Calculated properties

We ran DD-PBE0 on HSE06 geometries on Vac_{O}-Vac_{Ti} in anatase TiO₂ (charge -1, spin 1/2, about Cs symmetry, nucleus: Ti with 6 O at 1.80 to 2.18 Å, 1.98 Å from the atom with the most spin, mean of 2 alike) (remark: this charge is never the stable one) and found that its A_iso(⁴⁷Ti) is 4.06 MHz, its titanium-47 axial hyperfine parameter b, defined by A∥ = a + 2b is -0.16 MHz, its quadrupole coupling constant eQV_zz/h for titanium-47 is -15.4 MHz and its atomic spin population (Voronoi partitioning) is -0.027 electrons.